Task: estimate the DFT (r2SCAN) result for Y2ZrN3 (yttrium zirconium nitride) [I4/mmm].
Answer: L* value 34, a* 9, yellowness (b*) -27 and metric chroma C*_ab 28

Task: estimate the DFT (r2SCAN) result for ordered Hf0.5Ti0.5Mn [Fm-3m].
Answer: L* value 67, a* -1, yellowness (b*) -3 and metric chroma C*_ab 4

Q: What does DFT (r2SCAN) give for Sr3Pt2Zn3 intermetallic [Cmcm]?
A: The L* value is 77, the a* is -1, the yellowness (b*) is -2 and the metric chroma C*_ab is 2.

Q: What does r2SCAN+rVV10 give for Y3In3TiSe8 (yttrium indium titanium selenide) [R-3m]?
A: The L* value is 59, the a* is -1, the yellowness (b*) is -7 and the metric chroma C*_ab is 7.

Q: What does DFT (r2SCAN) give for Ba4Au2In intermetallic [Cmmm]?
A: The L* value is 71, the a* is 5, the yellowness (b*) is 7 and the metric chroma C*_ab is 9.

Task: estimate the DFT (r2SCAN) result for Ba2Ag4SnGe3 (barium silver tin germanide) [P-4m2].
Answer: L* value 72, a* 11, yellowness (b*) 8 and metric chroma C*_ab 13

Q: What does DFT (r2SCAN) give for ZrTi2Te (zirconium titanium telluride) [Cmcm]?
A: The L* value is 77, the a* is 0.00, the yellowness (b*) is 1 and the metric chroma C*_ab is 1.

Q: What does DFT (r2SCAN) give for Zr3PSe3 [P21/m]?
A: The L* value is 68, the a* is 0.00, the yellowness (b*) is 3 and the metric chroma C*_ab is 3.